| formula | case | theory | remark | ¹⁷O quadrupolar coupling constant C_Q [MHz] |
|---|---|---|---|---|
| amorphous InGaZnO₄ generated with a cooling rate of 270 K/ps | O atom (bonded to 3 In at 2.12 to 2.18 Å), defect-free, quenched sample 1 | r2SCAN with semicore states | such values missed their lab check; a learned potential made the glass | 4.04 |